Calculated properties

Cl-atom loss on electron ionization of gaseous CuHCl (products: CuH⁺ + Cl + 2 e⁻)
functional: PBE0-D3(BJ)//ωB97X-D3(BJ)
remark: not checked against measurements
reaction threshold energy from thermochemistry at 0 K: 11.92 eV

O vacancy in the interfacial region of orthorhombic Hf0.5Zr0.5O2(100) on amorphous SiO2, 2.1 Å into the amorphous SiO2 from interface 2, at a site bonded to 2 Si
functional: HSE06 hybrid DFT
remark: one site in one model
integrated spin density in charge state +1: 1 Bohr magnetons
shortest Si–Si internuclear distance across the vacancy with defect charge q = +1: 2.84 angstrom
maximum Hirshfeld spin moment on a single atom (Si), charge state +1: 0.33 Bohr magnetons

beta-Si3N4 (space group P63/m), Rh on Si's site, net spin 0 μB at charge +1 and 1 μB at charge 0
functional: HSE06 hybrid DFT
remark: such values missed their lab check
full width at half maximum of the emission band at 0 K for electron capture at charge +1: 0.53 eV

4H-SiC(0001), with one H on each top Si atom, reaction Si-H* + Hf(NMe2)4 → Si-NMe2* + HfH(NMe2)3 (Hf(NMe2)4 = tetrakis(dimethylamido)hafnium), 0.98 nm² cell
functional: rev-vdW-DF2//r2SCAN+rVV10
remark: not checked against measurements; on the hexagonally stacked one of this polytype's two terraces
overall reaction energy, separated reactants to separated products: 0.83 eV

gaseous RuOF, name: fluorooxoruthenium
functional: ωB97X-D3(BJ)
remark: a ground state's spin is unsure
ω_harm (mode 1 of 3, numbered by increasing wavenumber): 148 1/cm
ω_harm (mode 2 of 3, numbered by increasing wavenumber): 655 1/cm
ω_harm (mode 3 of 3, numbered by increasing wavenumber): 1123 1/cm

ZrBr⁻ formation by electron attachment to gas-phase ZrBr2 with loss of a neutral bromine atom
functional: PBE0-D3(BJ)//ωB97X-D3(BJ)
remark: not checked against measurements
reaction threshold energy from thermochemistry at 0 K: 3.63 eV

self-trapped holes (a peroxide at charge +2) in amorphous InGaZnO4 of low density (5.24 g/cm³), on atoms within a few Å of an O site at the top of the valence band, originally bonded to In at 2.06 Å, In at 2.08 Å, In at 2.09 Å
functional: HISS
remark: a learned potential made the glass; not checked against measurements, and a related check on crystals missed; one site in one model; includes a lasting rearrangement of the glass
charge-state transition level (0/2+) under the CBM: 2.11 eV
charge-state transition level (0/2+) referenced to the VBM: 1.10 eV

bare TiN(100), reaction [C2H5O]* + Ru(PhEt)(Et-chd) → [C2H5O]Ru(PhEt)* + Et-chd (Ru(PhEt)(Et-chd) = (1-ethyl-1,4-cyclohexadiene)(ethylbenzene)ruthenium) at a full inhibitor layer of ethanol (bound by EtOH → C2H5O* + ½ H2; 6.7 per nm²), 1.78 nm² cell
functional: optB88-vdW//r2SCAN+rVV10
remark: not checked against measurements; from a constrained structure, not a true saddle
apparent barrier (transition state vs. separated reactants): 5.14 eV

Cl⁺ fragment ion production via e⁻ + TaCl4(OCH2CF3) → TaCl3(OCH2CF3) + Cl⁺ + 2e⁻ in the gas phase
functional: B2GP-PLYP-D3(BJ)//ωB97X-D3(BJ)
remark: not checked against measurements
reaction threshold energy from thermochemistry at 0 K: 16.86 eV

the aqueous cleavage of the Si-O bond of Si(CH3)2(CH2OC(O)(C(CH3)(=CH2)))-OCH3 by acid hydrolysis with H3O⁺, 3 further explicit waters, etchant at 1 mol/L, associative path
functional: PBE0-D3(BJ)/SMD//B3LYP-D4
remark: this method missed its lab check; the change with temperature is unreliable
log10 of the Eyring rate constant per bond (s⁻¹) at 80 °C and 1 M etchant: 2.1
log10 of the Eyring rate constant per bond (s⁻¹) at 160 °C and 1 M etchant: 2.1

a parallel bilayer of WS2 in AbA BcB stacking, at +4% biaxial strain, sites lettered from the bottom, anions in capitals
functional: rev-vdW-DF2 with spin-orbit coupling
remark: not checked against measurements
K-point splitting of the top two valence bands: 82 meV
average electrostatic potential at the top-layer atoms relative to the bottom-layer atoms: -73.9 mV

Si(100)(2×1) with 0.5 ML OH and 0.5 ML H paired on each dimer, with OH confined to one side of the row, N atom (in C8H25N4Zr; bonded to H, 2 C and Zr; donating an H bond to O) of reacted Zr(NMe2)4 (turned into C8H25N4Zr (with H from the slab, on O)), coverage 0.85 per nm²
functional: r2SCAN on r2SCAN+rVV10 geometries
remark: other products may be lower
N Bader charge (ground state): -1.21 e
Bader charge on N in the core-hole state, including the charge of the hole: -1.22 e
Bader electrons gained by the adsorbate upon core-hole creation (overestimates the charge transfer): 0.10

alpha-cristobalite SiO2(101) with 4.9 surface hydroxyls per nm² present as single silanols, reaction O-H* + MoOCl4 → O-MoOCl3* + HCl, 1.63 nm² cell, gas at 10 Pa
functional: transition-state theory on optB88-vdW//r2SCAN+rVV10
remark: r2SCAN+rVV10 missed its lab check on sticking probabilities; a lower path may exist
base-10 logarithm of the per-site net rate in s⁻¹ at 150 °C, assuming no competing reactions: 2.6
base-10 logarithm of the per-site net rate in s⁻¹ at 250 °C, assuming no competing reactions: 2.0
base-10 logarithm of the per-site net rate in s⁻¹ at 350 °C, assuming no competing reactions: 1.6
base-10 logarithm of the per-site net rate in s⁻¹ at 450 °C, assuming no competing reactions: 1.4

amorphous phase of In-Ga-Zn-O with 1:1:2 cation stoichiometry, 11 O atoms (those within 4 Å of the defect) at an O vacancy (charge +2; the missing O was bonded to 1 In, 1 Ga and 2 Zn; nearest metals Zn at 2.4 Å, In at 2.5 Å, Zn at 2.7 Å, Zn at 2.9 Å and Ga at 3.0 Å)
functional: r2SCAN meta-GGA
remark: not checked against measurements; a learned potential made the glass; includes a lasting rearrangement of the glass; without the cell's charged background, about 0.2 eV higher per unit of positive charge
site-averaged initial-state O 1s CLBE shift relative to the same sites without the defect: 0.31 eV

hexagonal WS2 (2H, P63/mmc) with 6.25% Cl occupancy of the S site (2.3×10²¹ Cl atoms/cm³), bulk layered crystal, periodic array of neutral dopants, at the undoped r2SCAN+rVV10 lattice, no spin-orbit coupling
functional: HSE06 on r2SCAN+rVV10 geometries
remark: this method missed its lab check
rigid-band conductivity effective mass of the pure host at the same free-electron density: 0.595 m₀
unscreened Drude plasma frequency of the pure host with equivalent rigid-band electron doping: 2.31 eV

SiMe3(OEt) adsorbed on Ru(0001), with a quarter layer of O in hcp hollows (2×2), coverage 0.99 per nm², intact
functional: r2SCAN+rVV10
shortest H-Ru bond length between adsorbate and surface: 2.08 angstrom
maximum change in C–H bond length upon adsorption: 0.027 angstrom
maximum change in Si–C bond length upon adsorption: 0.010 angstrom

unsupported 3-cation-layer (111) slab cleaved from ferroelectric o-Hf0.5Zr0.5O2 (Pca21), polar axis c, Hf and Zr in alternate planes, with 4 H2O taken up on each face and 1 × (H⁺ taken off on the positive face and H⁺ added on the negative face) per 45 Å² cell
functional: r2SCAN+rVV10
remark: not checked against measurements; some molecules are loosely bound and turn easily; sensitive to the arrangement of H; the k-mesh can miss a band edge
χ (bulk CBM, P⁺ surface): 1.68 eV
depth of the bulk conduction band minimum below the vacuum level of the negative polar face: 0.83 eV

amorphous In-Ga-O with In:Ga = 2:1, O atom (bonded to 4 In at 2.13 to 2.25 Å), defect-free, quenched sample 2
functional: r2SCAN meta-GGA
remark: such values missed their lab check; a learned potential made the glass
oxygen-17 quadrupolar coupling C_Q: -2.37 MHz
η (EFG): 0.79

B adatom on Si-terminated CoSi2(111)
functional: r2SCAN+rVV10//rev-vdW-DF2
remark: the same calculation in rev-vdW-DF2 missed its lab check
E_f (vs. BH3(g), H2(g)): -0.26 eV

cristobalite-like GeSe2 (space group I-42d), P on Se's site
functional: r2SCAN+rVV10 with HSE06 band edges
remark: this method missed its lab check
charge-state transition level (0/+) referenced to the VBM: 0.35 eV
charge-state transition level (0/+) under the CBM: 2.03 eV
charge-state transition level (-/0) referenced to the VBM: 1.11 eV
charge-state transition level (-/0) under the CBM: 1.26 eV

single gas-phase pair of neutral B and Zn atoms, lowest electronic state found, classical scattering by the repulsive part of the potential, by centre-of-mass energy
functional: scalar-relativistic Hartree-Fock
remark: not checked against measurements
σMT(E = 100 eV): 1.92 Å²
σMT(E = 300 eV): 1.05 Å²
σMT(E = 1000 eV): 0.472 Å²
σMT(E = 3000 eV): 0.188 Å²

monoclinic HfO2 (space group P21/c), Nb on Hf's site next to Si on Hf's site, charge +1, C1 symmetry, local vibrational mode: the 2nd highest of 2, mainly a stretch of O-Si
functional: r2SCAN meta-GGA
remark: may lie within the host's longitudinal optical band
fractional contribution to the kinetic energy of the mode from one oxygen atom located 1.66 Å from the defect silicon: 0.59
proportion of the vibrational mode's kinetic energy localised on the silicon of the defect: 0.24
fractional contribution to the kinetic energy of the mode from one oxygen atom located 1.72 Å from the defect silicon: 0.05

gas-phase dissociation MoMeF3⁺ → MoMeF2 + F⁺
functional: ωB97M-V//ωB97X-D3(BJ)
remark: not checked against measurements
dissociation energy D_0: 13.68 eV

polar orthorhombic (Pca21) HfO2 with Se on 6.25% of the anion sites, stress-free, Hf32O60Se4 cell, uniform polarization reversal through the tetragonal structure
functional: DFT (PBEsol)
remark: not checked against measurements; the tetragonal structure is no minimum here, so the path may pass by others
ΔEsw (switching barrier): 121.0 meV per formula unit
reaction energy of polarization switching, E_final − E_initial, without dopant rearrangement: 0.0 meV per formula unit
Ps along c (ΔP/2): 67.4 μC/cm2

gas-phase dissociative ionization e⁻ + Zr(allyl)Cl3 → ZrCl3 + allyl⁺ + 2 e⁻
functional: B2GP-PLYP-D3(BJ)//ωB97X-D3(BJ)
remark: not checked against measurements
reaction threshold energy from thermochemistry at 0 K: 10.82 eV

bare Mo(110), O atom (in C10H14CuO4; bonded to C, and to 2 Mo of the surface; O-C 1.45 Å, O-surface Mo 2.10 to 2.18 Å) of the adsorbed product of the step Cu(acac)2 → Cu(acac)* + acac*, coverage 0.89 per nm²
functional: r2SCAN on r2SCAN+rVV10 geometries
remark: the product may have lower forms
O Bader charge (ground state): -1.13 e
Bader charge on O in the core-hole state, including the charge of the hole: -0.74 e
Bader electrons gained by the adsorbate upon core-hole creation (overestimates the charge transfer): 0.70

the gas-phase reaction Hf(nPr)(NMe2)3 → HfH(NMe2)3 + propene
functional: transition-state theory on CCSD(T)//PBE0-D3(BJ)
remark: not checked against measurements
log10(k∞/s⁻¹) at 200 °C: -2.6
log10(k∞/s⁻¹) at 300 °C: 0.2
log10(k∞/s⁻¹) at 400 °C: 2.1

Si(001) surface covered with Si4O5N2, Si dangling bond (backed by three Si, a model of the Pb1 centre) near the interface, 1.1 Å into the Si from interface 2
functional: HSE06 hybrid DFT
remark: one site in one model
integrated spin density in charge state 0: 1 Bohr magnetons
shortest bond distance from the Si atom, to a neighboring Si, charge state 0: 2.317 angstrom
IAO charge on the silicon atom (q = 0): -0.07 e
maximum Hirshfeld spin moment on a single atom (Si), charge state 0: 0.56 Bohr magnetons

Ni(111) with adsorbed HCOOH
functional: rev-vdW-DF2
remark: this method missed its lab check
Ead (negative = bound): -0.67 eV
formation energy E_f with respect to gaseous H2O, CH4 and H2: 1.30 eV

zinc blende Al0.67Sc0.33N doped with 4.17% La on the cation sites, stress-free, one quasi-random Al30Sc16La2N48 cell
functional: r2SCAN+rVV10
average Bader charge per Al atom: 2.48 e
average Bader charge per Sc atom: 1.86 e
average Bader charge per La atom: 1.78 e
average Bader charge per N atom: -2.24 e

bare RuAl (110) substrate, W atom (bonded to 5 Cl, and to Al of the surface) of intact adsorbed WCl5, coverage 1.00 per nm²
functional: PBEsol ΔSCF on r2SCAN+rVV10 geometries
remark: its lab check passed, but had no case like this; its calibration, in a metal, may not carry over; at best metastable, as a reacted form is lower; about the mean of a spin-split line; less sure for a transition metal in a compound
EB(W 4f7/2) (EF = 0, calibrated to one experimental line): 32.17 eV

reaction SiN(CH3)2* → N(CH3)2* + Si* on Si-terminated C54-TiSi2(111)
functional: rev-vdW-DF2
remark: this method missed its lab check; the surface itself rearranges
intrinsic activation energy of the surface step, from the adsorbed reactant: 0.45 eV